{"formula": "Bi1 Hf2 Na1 O6", "sg": "No. 146", "case": "P atom occupying an O lattice site (P_O) (2-fold site), sublattice concentration 1/18", "xc": "DD-r2SCANH", "remark": "doubtful: differences from other cells or methods may come from unequal k-meshes, smearings or other settings", "largest atomic spin magnetic moment [Bohr magnetons]": 0.382}
{"formula": "HfV2O6", "sg": "C2/m", "case": "(110) surface, 6.5 Å film", "xc": "AM05", "largest atomic spin magnetic moment [Bohr magnetons]": 1.059}
{"formula": "TlNi3O6", "sg": "C2/m", "case": "(010) surface, 8.4 Å film", "xc": "GGA-PBEsol", "largest atomic spin magnetic moment [Bohr magnetons]": 0.621}
{"formula": "F1 O1 V1", "sg": "No. 92", "case": "(001) facet, film thickness 7.6 Å", "xc": "r²SCAN", "largest atomic spin magnetic moment [Bohr magnetons]": 1.737}
{"formula": "Bi2 Se2 Te1", "case": "P atom occupying a Se lattice site (P_Se) (6-fold site) in a sheet, sublattice concentration 1/14", "xc": "r2SCAN+rVV10", "largest atomic spin magnetic moment [Bohr magnetons]": 0.239}
{"formula": "F6 Mg1 Mn2", "sg": "No. 148", "case": "(10-11) facet, film thickness 9.2 Å", "xc": "LDA+U", "largest atomic spin magnetic moment [Bohr magnetons]": 4.552}
{"formula": "Ag1 Br3 Cl3 K1 Re1", "sg": "No. 1", "xc": "TM", "largest atomic spin magnetic moment [Bohr magnetons]": 2.317}
{"formula": "S1 V1", "sg": "No. 62", "case": "(010) facet, film thickness 4.7 Å", "xc": "HSE", "remark": "doubtful", "largest atomic spin magnetic moment [Bohr magnetons]": 2.119}
{"formula": "Ca2MnI6", "case": "sheet", "xc": "vdW-DF-C09", "largest atomic spin magnetic moment [Bohr magnetons]": 4.609}
{"formula": "As1 Mn1 O6 Sr2", "sg": "No. 87", "xc": "N12", "remark": "doubtful: the moment doesn't fit the electron count, so bands are partly filled on this k-mesh", "largest atomic spin magnetic moment [Bohr magnetons]": 3.359}
{"formula": "Mg2Cr2Fe4B7C", "sg": "Fmmm", "case": "close pair", "xc": "r²SCAN", "largest atomic spin magnetic moment [Bohr magnetons]": 1.599}
{"formula": "Gd5Se2O10Br3", "sg": "C2/m", "case": "Sb substituting for Se, 1 in 4", "xc": "GGA-PBEsol", "largest atomic spin magnetic moment [Bohr magnetons]": 6.862}
{"formula": "Ge2 In2 O7", "sg": "No. 227", "case": "Ru atom occupying a Ge lattice site (Ru_Ge), sublattice concentration 1/8", "xc": "GGA-PBEsol", "remark": "doubtful: differences from other cells or methods may come from unequal k-meshes, smearings or other settings", "largest atomic spin magnetic moment [Bohr magnetons]": 1.192}
{"formula": "Br1 Fe1 O1", "sg": "No. 13", "xc": "SOGGA11", "largest atomic spin magnetic moment [Bohr magnetons]": 3.633}
{"formula": "SrCrMn2F8", "sg": "Cmmm", "xc": "HSE", "remark": "not the ground state", "largest atomic spin magnetic moment [Bohr magnetons]": 4.455}
{"formula": "cubic La2O3", "sg": "Ia-3", "case": "W substituting for La (site 1 of 2), 1 in 16", "xc": "mBEEF", "remark": "doubtful: differences from other cells or methods may come from unequal k-meshes, smearings or other settings", "largest atomic spin magnetic moment [Bohr magnetons]": 2.177}
{"formula": "F3 In1 Mn1", "sg": "No. 40", "case": "(100) facet, film thickness 8.1 Å", "xc": "GGA-PBEsol", "remark": "not the ground state", "largest atomic spin magnetic moment [Bohr magnetons]": 4.186}
{"formula": "Cr1 Cs4 S2 Se2", "sg": "No. 5", "xc": "vdW-DF2", "largest atomic spin magnetic moment [Bohr magnetons]": 1.834}
{"formula": "Cs3 F1 O4 S1", "sg": "No. 215", "case": "neutral O self-interstitial (Oᵢ), supercell size: 36 atoms", "xc": "r2SCAN+rVV10", "remark": "doubtful: differences from other cells or methods may come from unequal k-meshes, smearings or other settings", "largest atomic spin magnetic moment [Bohr magnetons]": 1.544}
{"formula": "ZrSn2Se6", "sg": "P-3m1", "case": "P substituting for Se (site 3 of 3), 1 in 24", "xc": "rVV10", "largest atomic spin magnetic moment [Bohr magnetons]": 0.172}
{"formula": "Fe1 I1 O6 Rb1", "sg": "No. 149", "case": "(11-20) facet, film thickness 10.1 Å", "xc": "r2SCAN+rVV10", "remark": "doubtful: the run may have ended in a false, metastable or unconverged electronic or spin state", "largest atomic spin magnetic moment [Bohr magnetons]": 3.291}
{"formula": "Cr1 K1 S2", "sg": "No. 164", "case": "(11-20) facet, film thickness 5.4 Å", "xc": "GGA-PBEsol", "largest atomic spin magnetic moment [Bohr magnetons]": 2.745}
{"formula": "Cr1 Na1 Se2", "sg": "No. 160", "case": "(11-20) facet, film thickness 5.6 Å", "xc": "r2SCAN+rVV10", "largest atomic spin magnetic moment [Bohr magnetons]": 3.246}
{"formula": "O9 Ru1 Sr3 Zr2", "sg": "No. 123", "xc": "GGA-PBEsol", "remark": "doubtful", "largest atomic spin magnetic moment [Bohr magnetons]": 1.102}